First-principles data

gas-phase reaction Ba(triaz)2 → Ba(triaz) + triaz, triaz: 1,3-diisopropyltriazenido; ωB97M-V//PBE0-D3(BJ) (remark: not checked against measurements); enthalpy of bond dissociation at 298 K 402.1 kJ mol⁻¹; Gibbs free energy of reaction at 298 K and 1 bar 336 kJ mol⁻¹; Gibbs free energy of reaction at 500 K and 1 bar 287 kJ mol⁻¹; Gibbs free energy of reaction at 700 K and 1 bar 238 kJ mol⁻¹
the gas-phase reaction Ti(CF3)Cl3 → TiCl3 + CF3; CCSD(T)//PBE0-D3(BJ); enthalpy of bond dissociation at 298 K 199.5 kJ mol⁻¹
the gas-phase reaction SiH3(OSiH3) → SiH2(OSiH3) + H; ωB97M-V//PBE0-D3(BJ); enthalpy of bond dissociation at 298 K 391.2 kJ mol⁻¹; Gibbs free energy of reaction at 298 K and 1 bar 353 kJ mol⁻¹; Gibbs free energy of reaction at 500 K and 1 bar 326 kJ mol⁻¹; Gibbs free energy of reaction at 700 K and 1 bar 298 kJ mol⁻¹
gas-phase reaction Ni(acac)2 → Ni(acac) + acac, acac: acetylacetonato; ωB97M-V//PBE0-D3(BJ) (remark: not checked against measurements; spin-contaminated; a ground state's spin is unsure); enthalpy of bond dissociation at 298 K 362.6 kJ mol⁻¹; Gibbs free energy of reaction at 298 K and 1 bar 294 kJ mol⁻¹; Gibbs free energy of reaction at 500 K and 1 bar 246 kJ mol⁻¹; Gibbs free energy of reaction at 700 K and 1 bar 198 kJ mol⁻¹
gas-phase reaction PCl2(NH2) → PCl2 + NH2; r²SCAN-D4//PBE0-D3(BJ) (remark: not checked against measurements); enthalpy of bond dissociation at 298 K 316.7 kJ mol⁻¹
gas-phase reaction Co(tBu-dad)2 → Co(tBu-dad) + tBu-dad, tBu-dad: 1,4-di-tert-butyl-1,4-diazabutadiene; r²SCAN-D4//PBE0-D3(BJ) (remark: not checked against measurements; a ground state's spin is unsure); enthalpy of bond dissociation at 298 K 351.1 kJ mol⁻¹
gas-phase reaction SnMe3I → SnMe2I + Me; r²SCAN-D4//PBE0-D3(BJ); enthalpy of bond dissociation at 298 K 255.7 kJ mol⁻¹
gas-phase reaction BCl2(iPr-amd) → BCl2 + iPr-amd, iPr-amd: N,N'-diisopropylacetamidinato; ωB97M-V//PBE0-D3(BJ) (remark: not checked against measurements); enthalpy of bond dissociation at 298 K 534.5 kJ mol⁻¹; Gibbs free energy of reaction at 298 K and 1 bar 475 kJ mol⁻¹; Gibbs free energy of reaction at 500 K and 1 bar 432 kJ mol⁻¹; Gibbs free energy of reaction at 700 K and 1 bar 389 kJ mol⁻¹
gas-phase reaction Ge(OiPr)2 → Ge(OiPr) + OiPr; PBE0-D3(BJ) (remark: not checked against measurements); enthalpy of bond dissociation at 298 K 375.2 kJ mol⁻¹; reaction entropy ΔSr (298 K, 1 bar) 185 J/(mol K)
the gas-phase reaction SiF2(OH)2 → SiF2(OH) + OH; CCSD(T)//PBE0-D3(BJ) (remark: not checked against measurements); enthalpy of bond dissociation at 298 K 581.2 kJ mol⁻¹
the gas-phase reaction YCp2(OEt) → YCp2 + OEt; PBE0-D3(BJ) (remark: not checked against measurements); enthalpy of bond dissociation at 298 K 456.8 kJ mol⁻¹; reaction entropy ΔSr (298 K, 1 bar) 182 J/(mol K)
gas-phase reaction MoO2Cl2(C2H4) → MoO2Cl2 + C2H4; PBE0-D3(BJ) (remark: this method missed its lab check; a ligand is only loosely held); enthalpy of bond dissociation at 298 K 11.4 kJ mol⁻¹; reaction entropy ΔSr (298 K, 1 bar) 115 J/(mol K)
gas-phase reaction SiF2Cl2 → SiFCl2 + F; CCSD(T)//PBE0-D3(BJ); enthalpy of bond dissociation at 298 K 661.2 kJ mol⁻¹
gas-phase reaction SnH3(NEtMe) → SnH2(NEtMe) + H; r²SCAN-D4//PBE0-D3(BJ); enthalpy of bond dissociation at 298 K 275.7 kJ mol⁻¹
gas-phase reaction Si(OMe)3(OiPr) → Si(OMe)2(OiPr) + OMe; r²SCAN-D4//PBE0-D3(BJ) (remark: not checked against measurements); enthalpy of bond dissociation at 298 K 481.2 kJ mol⁻¹
gas-phase reaction WCl5(NCMe) → WCl5 + MeCN, NCMe: acetonitrile; ωB97M-V//PBE0-D3(BJ) (remark: this method missed its lab check; spin-orbit coupling is treated only roughly); enthalpy of bond dissociation at 298 K 72.7 kJ mol⁻¹; Gibbs free energy of reaction at 298 K and 1 bar 33 kJ mol⁻¹; Gibbs free energy of reaction at 500 K and 1 bar 5 kJ mol⁻¹; Gibbs free energy of reaction at 700 K and 1 bar -22 kJ mol⁻¹
gas-phase reaction MgMeCl → MgCl + Me; ωB97M-V//PBE0-D3(BJ) (remark: not checked against measurements); enthalpy of bond dissociation at 298 K 278.4 kJ mol⁻¹; Gibbs free energy of reaction at 298 K and 1 bar 236 kJ mol⁻¹; Gibbs free energy of reaction at 500 K and 1 bar 207 kJ mol⁻¹; Gibbs free energy of reaction at 700 K and 1 bar 178 kJ mol⁻¹
gas-phase reaction S(OMe)2 → S(OMe) + OMe; r²SCAN-D4//PBE0-D3(BJ) (remark: not checked against measurements); enthalpy of bond dissociation at 298 K 243.7 kJ mol⁻¹
gas-phase reaction BCl2(acac) → BCl(acac) + Cl, acac: acetylacetonato; CCSD(T)//PBE0-D3(BJ) (remark: not checked against measurements); enthalpy of bond dissociation at 298 K 315.2 kJ mol⁻¹
the gas-phase reaction Si(NH2)3(NMe2) → Si(NH2)3 + NMe2; ωB97M-V//PBE0-D3(BJ) (remark: not checked against measurements); enthalpy of bond dissociation at 298 K 421.5 kJ mol⁻¹; Gibbs free energy of reaction at 298 K and 1 bar 360 kJ mol⁻¹; Gibbs free energy of reaction at 500 K and 1 bar 318 kJ mol⁻¹; Gibbs free energy of reaction at 700 K and 1 bar 277 kJ mol⁻¹
gas-phase reaction CoCp(CO)(py) → CoCp(py) + CO, py: pyridine; r²SCAN-D4//PBE0-D3(BJ) (remark: this method missed its lab check; a ground state's spin is unsure); enthalpy of bond dissociation at 298 K 137.9 kJ mol⁻¹
gas-phase reaction RuCpI(CO)2 → RuI(CO)2 + Cp; PBE0-D3(BJ) (remark: not checked against measurements); enthalpy of bond dissociation at 298 K 357.8 kJ mol⁻¹; reaction entropy ΔSr (298 K, 1 bar) 221 J/(mol K)
the gas-phase reaction PMe2(NEt2) → PMe2 + NEt2; ωB97M(2)//PBE0-D3(BJ) (remark: not checked against measurements); enthalpy of bond dissociation at 298 K 294.8 kJ mol⁻¹
the gas-phase reaction AlH2Cl → AlHCl + H; ωB97M(2)//PBE0-D3(BJ) (remark: not checked against measurements); enthalpy of bond dissociation at 298 K 352.7 kJ mol⁻¹